Simulation summary

SnGe$_4$Se$_5$ [R3m] | revPBE | hole effective mass m$_h$* harmonically averaged over directions 0.580 m_0
AlGaAs$_2$ [Cm], +2% biaxial strain in the (001) plane, other dimensions held | PBEsol | hole effective mass m$_h$* harmonically averaged over directions 0.145 m_0 | strain energy E$_s$ 9.117 meV/atom | average in-plane normal stress (+ tensile, − compressive) 3.067 GPa
zinc-blende SnC [F-43m] | r2SCAN | hole effective mass m$_h$* harmonically averaged over directions 0.185 m_0 | arithmetic mean of the Voigt and Reuss shear moduli 92.58 GPa | E$_{Hill}$ 226.5 GPa | second-order elastic constant C$_{11}$ 216.1 GPa | second-order elastic constant C$_{12}$ 96.58 GPa
PtHfSe$_4$ [P2/m] | vdW-DF2 (remark: doubtful: the gap is so narrow that the bands may be inverted) | hole effective mass m$_h$* harmonically averaged over directions 0.428 m_0
Al$_4$TeSe$_2$S [P3m1] | r2SCAN+D3(BJ) | hole effective mass m$_h$* harmonically averaged over directions 0.318 m_0
pyrochlore Y2Ge2O7 [Fd-3m] | r2SCAN | hole effective mass m$_h$* harmonically averaged over directions 1.586 m_0
Ti$_2$CaSrO$_6$ [I-42m], +0.8% biaxial strain in the (001) plane | PBEsol (remark: doubtful) | hole effective mass m$_h$* harmonically averaged over directions 1.857 m_0
Al$_2$ScBP$_4$ [P3m1] | PBEsol | hole effective mass m$_h$* harmonically averaged over directions 0.495 m_0